First-principles data

tetragonal Er-V-Ga compound ErV2Ga4 (I4/mmm, #139) was studied in HISS, where its density of states within about 0.2 eV of the Fermi level equals 0.255 states/eV per atom, its spin polarisation near the Fermi level equals 2.95 % and its largest spin moment on one atom equals 2.875 μB.

Within HSE06 hybrid DFT, monoclinic CdZnIn4O8 (cadmium zinc indium oxide) (C2/m, #12) is found to have a calculated widest gap near the Fermi level of 1.750 eV and a calculated gap between filled and empty levels of 1.750 eV.

tetragonal W-Os-Sn compound WOs2Sn (P4/mmm, #123) was studied in DFT (PBEsol), where its density of states within about 0.4 eV of the Fermi level equals 0.718 states/eV per atom.

Within MACE-MPA-0 (machine-learned potential), TiNb2Ga2 (P4/mbm) is found to have a lowest optical phonon at the zone centre (negative if imaginary) of 91.31 cm⁻¹.

Within LAK, monoclinic AlBi2H2InRb2 (Pm, #6) is found to have a calculated band gap of 0.5 eV.

A (001) slab of monoclinic BeTlCl3 (beryllium thallium chloride) (C2/m, #12) (10.5 Å thick) was studied in r2SCAN meta-GGA, where its calculated smallest direct gap equals 4.705 eV.

Within r²SCAN+rVV10, a sheet of Cr2Te2BrI (Pmm2) (2 layers) (remark: doubtful) is found to have a work function of 5.9 eV.

a monoclinic La-Co-Ag compound La2CoAg(010) slab (P21/m, #11) (6.7 Å thick) was studied in DFT (PBEsol), where its surface energy equals 0.8 J/m².

A v_{Cd}⁰ center (site 2 of 5) in trigonal Cd5S3Se3Zn (P3m1, #156) (36-site supercell) was studied in r2SCAN meta-GGA (remark: doubtful: the moment doesn't fit the electron count, so bands are partly filled on this k-mesh), where its net spin moment of the cell equals 1.412 μB and its largest spin moment on one atom equals 0.237 μB.

tetragonal BaYCo4P4 (barium yttrium cobalt phosphide) (P4/mmm, #123) was studied in PBEsol+DMFT, where its largest lasting moment of a d shell in the paramagnet equals 0.240 μB, its largest instantaneous moment of a d shell equals 1.386 μB and its mass enhancement of the quasiparticles equals 1.401.

Within r²SCAN+rVV10, an Ag_{Mn} center (next to 4 Al and 4 Mn) in cubic Mn-Co-Al compound Mn2CoAl (F-43m, #216) (12.5% Ag doping) is found to have a net spin moment of the cell of 30 μB and a largest spin moment on one atom of 3.689 μB.

Within r²SCAN+D3(BJ)-ATM, a thenardite-type cadmium orthosilicate(001) slab (14.8 Å thick) (remark: doubtful: it includes the strain energy of another functional's geometry) is found to have a surface energy of 1.1 J/m².

Within DFT-LDA, a v_{N}⁰ center in epsilon-nickel nitride (24-site supercell) is found to have a density of states within about 0.4 eV of the Fermi level of 1.013 states/eV per atom.

Within DFT-LDA, a hexagonal Mg-Au-Ga compound MgAu2Ga(10-10) slab (P63/mmc, #194) (11.4 Å thick) is found to have a calculated band gap of 0.0 eV.

A Ti_{Ni} center in CdI2-type nickel dioxide (1 out of 9) was studied in r²SCAN+D3(BJ), where its substitution energy equals -6.1 eV.

A v_{Bi}⁰ center (7-fold site) in monoclinic MnBi2S4 (manganese bismuth sulfide) (C2/m, #12) (28-site supercell) was studied in DFT-LDA (remark: not the ground state), where its net spin moment of the cell equals 17 μB and its largest spin moment on one atom equals 4.361 μB.

Within HSE06 hybrid DFT, a film with its surfaces parallel to the (10-11) planes of Au-Sn-Bi compound Au3SnBi3 (with a thickness of about 14 Å, orientation given in the ordered crystal's own axes) is found to have a calculated band gap of 0.0 eV.

Within PET-OMat-S (machine-learned potential), a Pb_{Al} center in rhombohedral Sc-Cu-Ga-Al compound Sc4Cu2GaAl (R-3m, #166) (1 out of 4) is found to have a substitution energy of 0.2 eV.

orthorhombic ordered Si0.5Sn0.5 (Pmna, #53) was studied in DFT (PBEsol), where its density of states within about 0.4 eV of the Fermi level equals 0.146 states/eV per atom.

Within DFT-LDA, a (001) slab of monoclinic VNiGe (vanadium nickel germanide) (P21/m, #11) (6.7 Å thick) is found to have a density of states within about 0.2 eV of the Fermi level of 0.679 states/eV per atom.

Within HISS, a Hf_{Ta} center (12-fold site) in tetragonal Ta3B2 (tantalum boride) (P4/mbm, #127) (1 out of 24) (remark: doubtful: the average over energy may be far from the value at the Fermi level itself, and can even change the other way) is found to have a density of states within about 0.4 eV of the Fermi level of 0.222 states/eV per atom.

Within r²SCAN+SOC, the (110) surface of Nb5W3 (P4/mmm) (4.5 Å film) is found to have a density of states within about 0.2 eV of the Fermi level of 1.346 states/eV per atom.

Within DFT (PBEsol), PtCu6 (I4/mmm) is found to have a density of states within about 0.4 eV of the Fermi level of 0.390 states/eV per atom.

Within r2SCAN meta-GGA, a Zn_{Al} center in C11b AlCr2 (I4/mmm, #139) (1 out of 9) is found to have a density of states within about 0.4 eV of the Fermi level of 0.719 states/eV per atom.

rhombohedral LaHfAs2 (lanthanum hafnium arsenide) (R-3m, #166) was studied in sX-LDA, where its calculated band gap equals 0.0 eV.

Within DFT (PBEsol), a Cl_{B} center in orthorhombic HfFe5B2 (hafnium iron boride) (Immm, #71) (12.5% Cl doping) is found to have a density of states within about 0.4 eV of the Fermi level of 0.792 states/eV per atom, a spin polarisation near the Fermi level of -31.99 %, a net spin moment of the cell of 33.77 μB and a largest spin moment on one atom of 1.863 μB.

a hexagonal V-Pd compound VPd3(0001) slab (P63/mmc, #194) (4.4 Å thick) was studied in PBEsol+SOC (remark: doubtful), where its work function equals 5.1 eV.

Within r²SCAN+rVV10, W substituting for V in BaVS2O8 (R-3) (1 in 4) (remark: doubtful: the run may have ended in a false, metastable or unconverged electronic or spin state) is found to have a calculated widest gap near the Fermi level of 1.469 eV and a calculated gap between filled and empty levels of 0.000 eV.

The (101) surface of Rb2TeBr6 (I4/m) (6.2 Å film) was studied in TASK, where its electron affinity equals 3.2 eV.

Within GW (G0W0 from r²SCAN), a (010) slab of monoclinic Fe2P2O7 (iron(II) pyrophosphate) (C2/m, #12) (4.0 Å thick) is found to have a calculated band gap of 3.9 eV.

Within r²SCAN+D3(BJ)-ATM+SOC, Mg2CdZn2Te5 (I-4m2) is found to have a hole mass (harmonic mean over directions) of 0.312 m_e.

A (100) slab of tetragonal RbLiZnO2 (rubidium lithium zinc oxide) (I-4m2, #119) (7.0 Å thick) was studied in HISS, where its calculated band gap equals 3.8 eV.